Compound & System & Functional & Remark & Segregation energy from the film's middle (negative if favorable) [eV per La] \\
\hline
unsupported 6-cation-layer (111) slab cleaved from ferroelectric o-ZrO2 (Pca21) & polar axis c, with 1 × (OH⁻ added on the positive face and H⁺ added on the negative face), doped with 1 La for Zr and 1 interstitial H per 46 Å² cell, dopants in the outermost cation layer at the polarization's positive face & LDA on r2SCAN+rVV10 geometries & the same calculation in r2SCAN+rVV10 missed its lab check & -2.404 \\